Calculated properties

compound  case  functional  remark  result
interstitial H near the SiO₂/4H-SiC interfaces on both polar faces (model 3)  d = 4.9 Å into 4H-SiC, interface 1, 4H-SiC (0001) (Si face)/SiO₂, q = +1: bonded to 1 C + 1 Si, q = -1: bonded to 3 Si  HSE  one site in one model  net spin moment, q = -1 0.00 μ_B; distance from the H atom to its nearest bonded neighbor, Si, in the -1 charge state 1.744 Å; IAO atomic charge of H for the defect in charge state -1 -0.30 e
a regular Si-Si bond with added 2 F near the interface of SiO2 on Si0.75Ge0.25(001) strained to Si  1.6 Å into the Si0.75Ge0.25 from interface 1  HSE  one site in one model; its depth differs with its charge  net spin moment, q = 0 0.00 μ_B
arsenic vacancy (V_As) in the vicinity of the HfO₂/GaAs(110) interface  IF 1, upper (110) GaAs face against HfO₂, depth 0.9 Å in GaAs, NN: 3 Ga, 1 Hf  HSE  one site in one model  net spin moment, q = +3 0.00 μ_B; shortest distance between neighbouring atoms across the vacancy, Ga-Hf, charge state +3 3.24 Å
Si vacancy near the interface of HfO₂/SiO₂ on Si (110)  2.7 Å into the Si from interface 4, the lower (110) face of Si against SiO2, at a site bonded to 4 Si  HSE  one site in one model  net spin moment, q = -2 0.00 μ_B; shortest Si···Si separation across the vacancy, charge state -2 2.51 Å
vacant Al site close to the coherent, pseudomorphic Al₀.₅Ga₀.₅N/GaN(0001) interface  d = 3.5 Å into Al₀.₅Ga₀.₅N from interface 2, (0001̄) N-face of GaN abutting Al₀.₅Ga₀.₅N, NN: 4 N  HSE  one site in one model  net spin moment, q = -2 1 μ_B; shortest N···N separation across the vacancy, charge state -2 3.45 Å; highest Hirshfeld atomic spin density, on N, q = -2 0.73 μ_B
normal Si-Si bond with an extra N atom near the interface of SiO₂ on the (001) face of Si₀.₅Ge₀.₅ strained to Si  at a depth of 1.6 Å in the Si₀.₅Ge₀.₅ from interface 1  HSE  one site in one model; its rebonding leaves an atom further out short of a bond  net spin moment, q = -1 0.00 μ_B; distance from the N atom to its nearest bonded neighbor, Si, in the -1 charge state 1.729 Å; IAO atomic charge of N for the defect in charge state -1 -1.10 e
oxygen vacancy with 2 incorporated fluorine atoms near the interface of amorphous HfO₂ on amorphous SiO₂  z = 1.5 Å into amorphous SiO₂, with z = 0 at interface 1  HSE  one site in one model  net spin moment, q = 0 0.00 μ_B
one P atom on free-standing pristine monolayer 1H-MoS2  at the transition state for passing through  HSE06-D3(BJ) on r²SCAN+rVV10 geometries  -  total m_spin 1 μ_B; calculated band gap at Γ for a periodic sheet of 81 atoms 0.54 eV
a Ge vacancy near the interface of pseudomorphic Si0.5Ge0.5 on Si(001)  7.7 Å into the Si0.5Ge0.5 from interface 1, at a site bonded to 3 Ge + 1 Si  HSE  one site in one model  net spin moment, q = -1 1 μ_B; shortest Ge···Ge separation across the vacancy, charge state -1 2.78 Å; highest Hirshfeld atomic spin density, on Si, q = -1 0.29 μ_B
an As dangling bond (backed by two Ga and one As) with added F near the interface of Al2O3 on As-terminated GaAs(001)  1.2 Å into the GaAs from interface 2, the lower As-terminated (001) face of GaAs against Al2O3  HSE  one site in one model; the passivant doesn't stay bonded at the defect; the defect moves or rebonds away from this site; its depth differs with its charge  net spin moment, q = -2 0.00 μ_B; distance from the F atom to its nearest bonded neighbor, Al, in the -2 charge state 1.778 Å; IAO atomic charge of F for the defect in charge state -2 -0.49 e
near-interface V_S–F defect in an a-HfO₂/ML MoS₂ stack  1.5 Å from interface 1 in monolayer MoS₂  HSE06+D3(BJ)  one site in one model  net spin moment, q = 0 1 μ_B; distance from the F atom to its nearest bonded neighbor, Mo, in the 0 charge state 2.129 Å; IAO atomic charge of F for the defect in charge state 0 -0.52 e; highest Hirshfeld atomic spin density, on Mo, q = 0 0.79 μ_B
Si on Ga's site with added H near the interface of Al2O3 on GaN(0001)  d = 0.9 Å into GaN, interface 1: Ga-polar GaN(0001)/Al₂O₃  HSE  one site in one model; the passivant doesn't stay bonded at the defect  net spin moment, q = +2 0.00 μ_B